Calculated properties

Crystal  Symmetry  System  Functional  Remark  Result
Ag2KSb  Fm-3m  -  PBEsol  without LO-TO splitting  highest zone-center phonon 184 cm-1
Pt2AlSi2  C2/m  -  MACE-MPA-0 (machine-learned potential)  -  lowest optical phonon at the zone centre (negative if imaginary) 72.78 cm⁻¹
Ta3Ti3C4N2  P4mm  -  PBEsol  -  density of states within about 0.4 eV of the Fermi level 0.347 states/eV per atom; shear modulus (Hill average) 209.3 GPa; Young's modulus (Hill average) 513.8 GPa; elastic constant C11 582.9 GPa; elastic constant C12 237.3 GPa; elastic constant C13 123.4 GPa
Nb4Cu3  P6/mmm  -  LDA  -  density of states within about 0.2 eV of the Fermi level 0.932 states/eV per atom
Ga3AlPAs3  Pmm2  +3% biaxial strain in the (001) plane, other dimensions held  r2SCAN  doubtful  mean electronic relative permittivity 10.83; long-wavelength refractive index (mean over directions) 3.291
ordered ZnS0.2Se0.8  R3m  (11-20) in-plane biaxial strain of +1.2%  PBEsol  without LO-TO splitting  highest zone-center phonon 307 cm-1
Sc8Si5C  I-4  -  LDA  doubtful: it includes the strain energy of another functional's geometry  formation energy -0.65 eV/atom
HfZrPtS6  P3m1  +2.25% biaxial strain in the (0001) plane, other dimensions held  HSE06+D3(BJ)  -  computed smallest direct gap 1.786 eV; energy relative to the unstrained cell 13.18 meV/atom; mean in-plane stress, positive in tension 4.498 GPa
LaTaN2Te  P4mm  -  Hartree-Fock  -  computed band gap 5.82 eV
WN  P63mc  -  MACE-MPA-0 (machine-learned potential)  doubtful; without LO-TO splitting  highest zone-center phonon 650 cm-1
ZnCuIrZr  I-4m2  -  r²SCAN+D3(BJ)  -  volume 15.0 Å³/atom
In3ZnAsTe4  P1  -  HSE06  -  lowest optical phonon at the zone centre (negative if imaginary) 54.90 cm⁻¹
Pt4AlTa  F-43m  -  r²SCAN+rVV10  -  formation energy -0.20 eV/atom
Mo3TaTi2  Cmmm  ε_[100] = +2%, uniaxial  PET-OMAD-S (machine-learned potential)  without LO-TO splitting  highest zone-center phonon 271 cm-1
ordered Cd2Si0.5Ge0.5O4  F-43m  keeping the Zn4SiGeO8 lattice  r2SCAN  -  lowest optical phonon at the zone centre (negative if imaginary) -36.36 cm⁻¹; mean electronic relative permittivity 3.851; long-wavelength refractive index (mean over directions) 1.962; birefringence (extraordinary less ordinary index) 0.000
ordered Cs0.5Rb0.5MgBi  P4mm  -  PBEsol  -  lowest optical phonon at the zone centre (negative if imaginary) 48.19 cm⁻¹